Computed values

We ran DFT (LDA) on the (110) face of Pb7S3Se4 in C2/m, #12 (8.3 Å thick) (remark: doubtful: it includes the strain energy of another functional's geometry) and found that its E_surf is 0.5 J m⁻². When the (001) face of Nb5Se4 in I4/m, #87 (6.8 Å thick) is calculated with DFT (PBEsol), the E_surf is 1.5 J m⁻². When the (100) face of BaPb2F5I in P4/nmm, #129 (12.0 Å thick) is calculated with DFT (PBEsol), the E_surf is 0.5 J m⁻². We ran hybrid DFT (HSE06) on the (100) face of Pb4Se3Te in Imm2, #44 (6.2 Å thick) (remark: doubtful: it includes the strain energy of another functional's geometry) and found that its E_surf is 0.1 J m⁻². When the (101) face of Zr4CoGa in P4/mcc, #124 (6.2 Å thick) is calculated with DFT (PBEsol), the E_surf is 1.9 J m⁻². We ran DFT (PBEsol) on the (10-10) face of DyAgSi in P-62m, #189 (6.0 Å thick) and found that its E_surf is 1.5 J m⁻². We ran SOGGA on the (001) face of AlSiP3 in Pnma, #62 (6.1 Å thick) and found that its E_surf is 0.5 J m⁻². We ran SevenNet-0 (machine-learned potential) on the (10-11) face of NiSn in P6/mmm, #191 (11.4 Å thick) and found that its E_surf is 1.0 J m⁻². We ran DFT (r2SCAN) on the (110) face of Zr4Al in I4/m, #87 (14.9 Å thick) and found that its E_surf is 2.1 J m⁻². We ran r²SCAN+rVV10 on the (110) face of Ca2Ni3O8 in C2/m, #12 (10.0 Å thick) and found that its E_surf is 1.4 J m⁻². When the (11-20) surface of Ti2CSb in R-3m (6.4 Å film) is calculated with LDA (VWN) (remark: doubtful: it includes the strain energy of another functional's geometry), the E_surf is 2.1 J m⁻². When the (010) surface of Pt2GeSi2 in P21/m (3.6 Å film) is calculated with PET-MAD-S 1.6 (machine-learned potential), the E_surf is 1.1 J m⁻². We ran DFT (r2SCAN) on the (100) face of Fe3PtNi3 in I4mm, #107 (6.4 Å thick) (remark: doubtful: the cell's symmetry or starting geometry may have kept it from a lower structure) and found that its E_surf is 2.3 J m⁻². When the (001) face of RuBiAs in P21/c, #14 (9.0 Å thick) is calculated with PET-MAD-S 1.6 (machine-learned potential), the E_surf is 1.2 J m⁻². When the (100) face of W2RuSe4 in P-1, #2 (13.1 Å thick) is calculated with r²SCAN+D3(BJ)-ATM+SOC (remark: doubtful: it includes the strain energy of another functional's geometry), the E_surf is 0.5 J m⁻². We ran DFT (PBEsol) on the (100) surface of SrLaNiO4 in I4mm (3.8 Å film) and found that its E_surf is 1.0 J m⁻². When the (110) surface of VGeO4 in I41md (8.9 Å film) is calculated with DFT (PBEsol), the E_surf is 0.9 J m⁻². We ran SevenNet-l3i5 (machine-learned potential) on the (100) face of GaB2P3 in Imm2, #44 (8.4 Å thick) and found that its E_surf is 1.0 J m⁻². We ran PET-MAD-S 1.6 (machine-learned potential) on the (110) face of Ru2Al3 in I4/mmm, #139 (8.7 Å thick) and found that its E_surf is 2.3 J m⁻². When the (110) face of K3NbO2S2 in Fmm2, #42 (10.3 Å thick) is calculated with HISS (remark: doubtful: it includes the strain energy of another functional's geometry), the E_surf is 0.3 J m⁻². When the (11-20) face of BaHfAu2Ga2 in P-6m2, #187 (6.7 Å thick) is calculated with HISS+SOC (remark: doubtful: it includes the strain energy of another functional's geometry), the E_surf is 1.3 J m⁻². When the (10-11) face of hexagonal terbium sesquioxide (8.3 Å thick) is calculated with SevenNet-0 (machine-learned potential), the E_surf is 1.4 J m⁻². We ran DFT (r2SCAN) on the (001) face of Sc3GeTe2 in Fddd, #70 (18.0 Å thick) and found that its E_surf is 1.4 J m⁻². We ran hybrid DFT (HSE06) on the (010) face of La3Pd3Ge in Imm2, #44 (8.6 Å thick) (remark: doubtful: it includes the strain energy of another functional's geometry) and found that its E_surf is 1.0 J m⁻². We ran DFT (r2SCAN) on the (100) face of MgZn3O4 in Cmcm, #63 (7.8 Å thick) and found that its E_surf is 3.0 J m⁻². We ran DFT (PBEsol) on the (0001) face of ScFe6Ge4 in R-3m, #166 (13.1 Å thick) (remark: not the ground state) and found that its E_surf is 1.8 J m⁻². We ran DFT (LDA) on the (110) face of HfTi2V2N5 in I4/mmm, #139 (4.2 Å thick) (remark: doubtful: it includes the strain energy of another functional's geometry) and found that its E_surf is 1.8 J m⁻². When the (001) face of La3PSe2 in Immm, #71 (12.8 Å thick) is calculated with DFT (LDA) (remark: doubtful: it includes the strain energy of another functional's geometry), the E_surf is 0.9 J m⁻². We ran r²SCAN+rVV10 on the (11-20) face of SrCoSeO6 in P312, #149 (7.3 Å thick) (remark: doubtful: it includes the strain energy of another functional's geometry) and found that its E_surf is 0.9 J m⁻². When the (110) face of Sr2PtH6 in Cmce, #64 (7.7 Å thick) is calculated with optB88-vdW (remark: doubtful: it includes the strain energy of another functional's geometry), the E_surf is 0.8 J m⁻². We ran hybrid DFT (HSE06) on the (110) face of Ag7Al3 in Pmm2, #25 (4.7 Å thick) (remark: doubtful: it includes the strain energy of another functional's geometry) and found that its E_surf is 0.7 J m⁻². When the (110) face of RhZnSn in F-43m, #216 (8.6 Å thick) is calculated with PET-OMAD-S (machine-learned potential), the E_surf is 1.1 J m⁻².